First-principles data

Q: What does r²SCAN+U give for Ba2LuCu3O6 [P4/mmm]?
A: The average volume of barium atoms by Bader partitioning is 23.6 Å^3, the average volume of lutetium atoms by Bader partitioning is 11.4 Å^3, the average volume of copper atoms by Bader partitioning is 13.7 Å^3 and the average volume of oxygen atoms by Bader partitioning is 12.5 Å^3.

Task: estimate the r²SCAN result for LaPdZn3 [No. 194].
Answer: ρλ along the worst axis 19.2 ×10⁻¹⁶ Ω m²

Q: What does r²SCAN give for RhPtZn [Pm]?
A: The energy width ΔE of the hyperbolic window is 0.00 eV and the absorptive part ε2 of the interband dielectric function averaged from 800 to 2500 nm is 52.

Q: What does HSE06 give for Cs3PrTm2Se6 [No. 12] (remark: 4f levels left out)?
A: The calculated VBM–CBM gap is 2.6 eV.

Q: What does r²SCAN+rVV10 give for Cs4La3SmSe8 [No. 166]?
A: The energy spacing of the two uppermost valence bands is 0.00 eV.

Q: What does r²SCAN+U+rVV10 give for Tl2MnCl2F2 [No. 139]?
A: The energy separation to the next valence band of the same spin is 0.00 eV.

Task: estimate the r²SCAN result for K2Ca4Si8O21 [No. 2].
Answer: energy above the ground-state hull 0.0 meV atom⁻¹, cohesion energy 6.16 eV/atom and density 2.76 g/cm³

Q: What does r²SCAN+rVV10 give for Ca3AgSn3Bi2 [No. 189]?
A: The electronic DOS at the Fermi energy is 0.44 per eV per atom.